DFT results

| Crystal | Space group | System | Method | Remark | Surface energy [J/m2] |
|---|---|---|---|---|---|
| Ba4PdCuZn2 | P-6m2 | (11-20) surface, 6.7 Å film | PET-OMat-S (machine-learned potential) | - | 0.36 |
| (1 0 1) MoCuAl$_{4}$ surface | P4/mmm, tetragonal | 16.9 Å thick film | HISS | doubtful: it includes the strain energy of another functional's geometry | 1.42 |
| (11-20) Ti$_{3}$TaC$_{2}$N$_{2}$ surface | R-3m, rhombohedral | 7.6 Å thick film | HSE06 hybrid DFT | doubtful: it includes the strain energy of another functional's geometry | 3.32 |
| (0 0 1) Ta$_{3}$W$_{2}$C$_{5}$ surface | Immm, orthorhombic | 15.5 Å thick film | DFT (PBEsol) | - | 2.81 |